We ran HSE06 on ZrCuGe [P4/nmm] and found that its density of states N(E) averaged over approximately EF ± 0.4 eV is 0.314 states/eV per atom.
We ran PBEsol on a ruthenium-on-cobalt substitution (site 2 of 7) in FeCo₇Ni₂ [P3m1, No. 156] (3.57% Ru) and found that its density of states N(E) averaged over approximately EF ± 0.4 eV is 1.099 states/eV per atom, its electron spin polarization in an energy window around EF is -34.59 %, its total spin magnetic moment of the cell is 56.02 μ_B and its highest spin magnetic moment among all atomic sites is 2.296 μ_B.
When MoPO4F [C2/c] is calculated with WC, the density of states N(E) averaged over approximately EF ± 0.4 eV is 0.302 states/eV per atom, the electron spin polarization in an energy window around EF is 98.15 % and the highest spin magnetic moment among all atomic sites is 1.617 μ_B.
We ran r2SCAN on neutral antisite nickel on the iron sublattice in Fe₄Rh₄Ni₅ [P1̄, No. 2] (26-atom cell) and found that its density of states N(E) averaged over approximately EF ± 0.4 eV is 0.763 states/eV per atom, its electron spin polarization in an energy window around EF is -37.63 %, its total spin magnetic moment of the cell is 36.55 μ_B and its highest spin magnetic moment among all atomic sites is 3.260 μ_B.
When a neutral Ca vacancy in Ca3Ni4Si4 [I-43m] (33-atom cell) is calculated with PBEsol, the density of states N(E) averaged over approximately EF ± 0.4 eV is 0.530 states/eV per atom.
When neutral antisite nickel on the antimony sublattice in Zr₃Ti₃NiSb₂ [P31m, No. 157] (27-atom cell) is calculated with r2SCAN, the density of states N(E) averaged over approximately EF ± 0.4 eV is 1.000 states/eV per atom.
When neutral antisite silver on the tin sublattice in Ag₄Sn₃Se₈ [R3̄m, No. 166] (30-atom cell) is calculated with PBEsol, the density of states N(E) averaged over approximately EF ± 0.4 eV is 0.331 states/eV per atom.
We ran r2SCAN+SOC on a neutral Zr interstitial in Zr2Zn3 [P4/mbm] (30-atom cell) and found that its density of states N(E) averaged over approximately EF ± 0.4 eV is 0.611 states/eV per atom.
When Se substituting for S (site 2 of 8) in Hf4ZrS8Te2 [P3m1] (1 in 24) is calculated with HSE06+D3(BJ), the density of states N(E) averaged over approximately EF ± 0.4 eV is 0.168 states/eV per atom.
When neutral antisite gallium on the manganese sublattice in MnGaAl [P4₂/mmc, No. 131] (24-atom cell) is calculated with r2SCAN, the density of states N(E) averaged over approximately EF ± 0.4 eV is 0.403 states/eV per atom, the electron spin polarization in an energy window around EF is -12.81 %, the total spin magnetic moment of the cell is 12.72 μ_B and the highest spin magnetic moment among all atomic sites is 2.536 μ_B.
We ran HSE06 on WTiC₂ [P31m, No. 157] and found that its density of states N(E) averaged over approximately EF ± 0.4 eV is 0.290 states/eV per atom.
We ran PBEsol on Ta₂Nb₅Co₆ [R3̄m, No. 166] and found that its density of states N(E) averaged over approximately EF ± 0.4 eV is 1.079 states/eV per atom, its Hill shear modulus is 107.2 GPa, its aggregate Young's modulus Y (VRH) is 279.5 GPa, its C11 is 405.9 GPa, its C12 is 142.3 GPa and its C13 is 159.0 GPa.
We ran r2SCAN+SOC on a lead-on-aluminum substitution (4-fold site) in CaPtAl₄ [P2₁/m, No. 11] (1 in 16) and found that its density of states N(E) averaged over approximately EF ± 0.4 eV is 0.289 states/eV per atom.
We ran PBEsol on a neutral selenium vacancy in Bi₃Se₃O [P6₃/m, No. 176] (28-atom cell) and found that its density of states N(E) averaged over approximately EF ± 0.4 eV is 0.286 states/eV per atom.
We ran r2SCAN on Ge substituting for Si (next to 6 Ti) in WTi5C4Si2 [P3m1] (1 in 8) and found that its density of states N(E) averaged over approximately EF ± 0.4 eV is 0.292 states/eV per atom.
We ran r2SCAN+SOC on a cadmium-on-copper substitution in Sc₄AgCu₂Zn [R3̄m, No. 166] (1 in 8) and found that its density of states N(E) averaged over approximately EF ± 0.4 eV is 0.749 states/eV per atom.
We ran HISS on a tungsten-on-titanium substitution (13-fold site) in ordered Zr₀.₅Ti₁.₅Ru [P4/mmm, No. 123] (1 in 12) and found that its density of states N(E) averaged over approximately EF ± 0.4 eV is 0.493 states/eV per atom.
When GdAg₂ [I4/mmm, No. 139] is calculated with vdW-DF2, the density of states N(E) averaged over approximately EF ± 0.4 eV is 1.691 states/eV per atom, the electron spin polarization in an energy window around EF is -70.98 % and the highest spin magnetic moment among all atomic sites is 6.756 μ_B.
We ran WC on Ti₅Nb₃C₄ [Cm, No. 8] and found that its density of states N(E) averaged over approximately EF ± 0.4 eV is 0.671 states/eV per atom.
We ran OFR2 on a gold-on-platinum substitution (next to 8 Al, 1 Cu, 4 Ni and 1 Pt) in Pt₂Ni₃CuAl₆ [Cm, No. 8] (1 in 6) and found that its density of states N(E) averaged over approximately EF ± 0.4 eV is 0.299 states/eV per atom.
We ran HISS on Si8CGe7 [Pm] and found that its density of states N(E) averaged over approximately EF ± 0.4 eV is 0.022 states/eV per atom.
When Cu₂Pd₄AuSn [Amm2, No. 38] is calculated with BLYP, the density of states N(E) averaged over approximately EF ± 0.4 eV is 0.348 states/eV per atom.
We ran HSE12s on a copper-on-nickel substitution in HfNbNiGe₂ [C2/m, No. 12] (1 in 6) and found that its density of states N(E) averaged over approximately EF ± 0.4 eV is 0.365 states/eV per atom.
When a bismuth-on-tellurium substitution in Hf₃S₅Te [P3m1, No. 156] (1 in 4) is calculated with LDA (remark: doubtful), the density of states N(E) averaged over approximately EF ± 0.4 eV is 0.237 states/eV per atom.
We ran r2SCAN on a neutral Se interstitial in Sc4BiSe3 [Pmmm] (32-atom cell) and found that its density of states N(E) averaged over approximately EF ± 0.4 eV is 0.509 states/eV per atom.
When the neutral yttrium self-interstitial in YGaAl₂ [P4/mmm, No. 123] (32-atom cell) is calculated with vdW-DF2, the density of states N(E) averaged over approximately EF ± 0.4 eV is 0.428 states/eV per atom.
When YIrO₅ [C2/c, No. 15] is calculated with PBEsol, the density of states N(E) averaged over approximately EF ± 0.4 eV is 0.635 states/eV per atom.
We ran r2SCAN on a titanium-on-zirconium substitution (site 1 of 3) in Zr₁₀Si₇ [P3̄1m, No. 162] (1 in 30) and found that its density of states N(E) averaged over approximately EF ± 0.4 eV is 0.570 states/eV per atom.
We ran r2SCAN on As substituting for Te in Y4GeBi2Te [P2/m] (1 in 4) and found that its density of states N(E) averaged over approximately EF ± 0.4 eV is 0.199 states/eV per atom.
We ran r2SCAN on Cu₆InO₈ [Fm3̄m, No. 225] and found that its density of states N(E) averaged over approximately EF ± 0.4 eV is 0.431 states/eV per atom.
We ran LDA on a substitutional tin dopant in fcc Ni (1 in 27) and found that its density of states N(E) averaged over approximately EF ± 0.4 eV is 1.504 states/eV per atom, its electron spin polarization in an energy window around EF is -53.64 % and its highest spin magnetic moment among all atomic sites is 0.637 μ_B.
We ran BLYP on a zirconium-on-niobium substitution in Hf₂NbSb [P4/mmm, No. 123] (1 in 8) and found that its density of states N(E) averaged over approximately EF ± 0.4 eV is 0.738 states/eV per atom.